- AgTlTe (Cmcm): DFT-PBEsol (remark: doubtful) one-third of the trace of the high-frequency dielectric tensor 24.57, directionally averaged long-wavelength refractive index 4.957
- LiInTe$_{2}$ (P-3m1): DFT-PBEsol (remark: without LO-TO splitting) ω$_{max}$(Γ) 249 cm⁻¹
- SrCd2PtPb (I4mm), on the lattice of SrMg2PtPb: DFT-PBEsol frequency of the lowest Γ-point optical mode (negative values denote imaginary frequencies) 45.83 cm⁻¹
- TaCo2 (Cmmm): hybrid DFT (HSE06) calculated E$_{gap}$ 0.00 eV
- LaRu2AsP (I4mm): DFT (r2SCAN) cell length a 4.093 Å, lattice parameter c 10.99 Å, density 8.062 g/cc, mean nearest-neighbour distance 2.526 Å
- Cr2Ta2C3 (C2/m), +3% biaxial strain in the (010) plane, other dimensions held: r²SCAN+rVV10 DOS near E$_{F}$ (about ±0.2 eV) 0.475 states/eV per atom, E$_{strained}$ − E$_{unstrained}$ 37.32 meV/atom, average of the two in-plane principal stresses (tension taken as positive) 17.12 GPa
- moganite (SiO$_{2}$) (C2/c), +1.5% biaxial strain in the (010) plane: MACE-MPA-0 (machine-learned potential) E$_{strained}$ − E$_{unstrained}$ 2.362 meV/atom, average of the two in-plane principal stresses (tension taken as positive) 2.076 GPa
- HfTiAu$_{2}$ (P4mm): r²SCAN+SOC DOS near E$_{F}$ (about ±0.2 eV) 0.490 states/eV per atom, average band velocity magnitude at E$_{F}$ 4.506 10⁵ m/s
- TiPt$_{6}$Pd (P4/mmm), +2% biaxial strain in the (001) plane: EAM (force field) (remark: without LO-TO splitting) ω$_{max}$(Γ) 238 cm⁻¹
- In$_{2}$PAs (P3m1): DFT (r2SCAN) E$_{form}$ -0.37 eV atom⁻¹
- CsHgInI$_{6}$ (P312): DFT (r2SCAN) (remark: without LO-TO splitting) ω$_{max}$(Γ) 141 cm⁻¹
- SrPbSO6 (P312), on the lattice of CaPbSO6: HISS+SOC (remark: without LO-TO splitting) ω$_{max}$(Γ) 840 cm⁻¹
- ZrNbGa$_{4}$ (F-43m): PET-MAD-S 1.6 (machine-learned potential) polycrystalline shear modulus in the Voigt-Reuss-Hill approximation 71.35 GPa, E$_{VRH}$ 180.7 GPa, c$_{11}$ 214.3 GPa, c$_{12}$ 86.36 GPa, c$_{44}$ 76.72 GPa, highest Gamma-point phonon wavenumber of the calculated cell 322.8 cm⁻¹
- Pt$_{5}$Ag$_{4}$ (I4/mmm): hybrid DFT (HSE06) V/N 16.0 Å^3/atom
- Sc$_{3}$Al$_{2}$GaN$_{6}$ (P3m1): DFT-PBEsol (remark: doubtful: two programs disagree under PBEsol) c-axis lattice thermal conductivity at 300 K 20.73 W/m·K
- CuSnAs$_{2}$ (I-42d): rVV10 (remark: doubtful: it includes the strain energy of another functional's geometry) E$_{form}$ 0.02 eV atom⁻¹
- In3GaTeSeS2 (Pm): PET-MAD-S 1.6 (machine-learned potential) transverse acoustic velocity v$_{T}$ in polycrystalline form 1.754 km s⁻¹, elastic-constant Debye temperature T$_{D}$ 193.3 K
- RbCsPb$_{2}$As$_{2}$ (C2/m): hybrid DFT (HSE06) K$_{0}$ 24 GPa
- W$_{8}$Hg (I4/mmm): DFT (r2SCAN) V/N 16.4 Å^3/atom
- Na$_{2}$Pb$_{2}$Se$_{3}$ (C2/m): BLYP V/N 35.5 Å^3/atom
- AgCuF$_{6}$ (R-3), +2.4% biaxial strain in the (11-20) plane, other dimensions held: hybrid DFT (HSE06) mean nearest-neighbour distance 1.904 Å, smallest first-neighbour distance of fluorine 1.880 Å, maximum distance from F to its first-shell neighbors 2.068 Å
- Zn$_{2}$SeS (P-4m2), 4 + 4 superlattice: r²SCAN+D3(BJ) V/N 20.8 Å^3/atom
- CdIn2SiO6 (R-3): SevenNet-l3i5 (machine-learned potential) (remark: without LO-TO splitting) ω$_{max}$(Γ) 695 cm⁻¹
- Pd2AuZn3 (P4/mmm), at 2.5 GPa: AM05 V/N 14.0 Å^3/atom